* hexagonal Ge3 Y1 in P63/mcm: r2SCAN elastic shear modulus 30 GPa, E 75 GPa
* triclinic Al4 Cu1 Ga3 N24 Ta1 V5 Zn10 in P1: r2SCAN elastic shear modulus 78 GPa, E 204 GPa
* PdSbTe in P213: r2SCAN elastic shear modulus 36 GPa, E 94 GPa
* orthorhombic I3 In1 Mg1 in Pnma: r2SCAN elastic shear modulus 8 GPa, E 19 GPa
* rhombohedral Hg1 O2 Rh1 in R-3m: PBEsol elastic shear modulus 29 GPa, E 78 GPa
* TiNiAl in Imma: r2SCAN elastic shear modulus 100 GPa, E 245 GPa
* hexagonal B6 W5 in P63/mmc: r2SCAN elastic shear modulus 125 GPa, E 329 GPa
* Mg15ZnS16 in Cmm2: r2SCAN elastic shear modulus 22 GPa, E 58 GPa
* orthorhombic Al1 Ga2 In1 O6 in Pna21: r2SCAN elastic shear modulus 77 GPa, E 202 GPa
* trigonal Be3 Cu28 Ge5 in P31m: LDA elastic shear modulus 47 GPa, E 129 GPa
* monoclinic C9 Gd1 Hf16 N36 V1 in Cm: r2SCAN elastic shear modulus 35 GPa, E 98 GPa
* rhombohedral Cu1 O4 Tc1 in R-3: r2SCAN+U+rVV10 elastic shear modulus 6 GPa, E 15 GPa
* tetragonal Cl1 Cu1 Ru2 S2 in I4/mmm: r2SCAN elastic shear modulus 39 GPa, E 105 GPa
* triclinic Hf3 O8 Ti1 in P-1: r2SCAN elastic shear modulus 89 GPa, E 231 GPa
* triclinic magnesium metasilicate (MgSiO3) in P-1: r2SCAN elastic shear modulus 60 GPa, E 153 GPa [measured: MgSiO3 (enstatite, orthorhombic pyroxene): shear modulus 75.7 GPa (298 K, isotropic average); MgSiO3 (phase not stated): Young's modulus 90 GPa (ceramic)]
* trigonal Bi1 Cs1 Li1 Na1 in P-3m1: r2SCAN+rVV10 elastic shear modulus 10 GPa, E 24 GPa
* cubic Co2 Fe1 Zn1 in Fm-3m: r2SCAN elastic shear modulus 70 GPa, E 185 GPa
* Co6AlGe in P4/mmm: r2SCAN elastic shear modulus 96 GPa, E 248 GPa
* hexagonal Ge6 Mn6 Sc1 in P6/mmm: r2SCAN elastic shear modulus 101 GPa, E 244 GPa
* Mg2TiB4 in R-3m: r2SCAN elastic shear modulus 94 GPa, E 230 GPa
* cubic Ir2 O1 Ti3 V1 in Fd-3m: r2SCAN elastic shear modulus 103 GPa, E 270 GPa
* tetragonal N7 P3 Sc2 in P-421m: r2SCAN elastic shear modulus 118 GPa, E 295 GPa
* orthorhombic Mg1 O4 Si1 Zn1 in Pnma: r2SCAN elastic shear modulus 47 GPa, E 127 GPa
* tetragonal Al1 Co2 Ni5 in P4/mmm: r2SCAN elastic shear modulus 96 GPa, E 249 GPa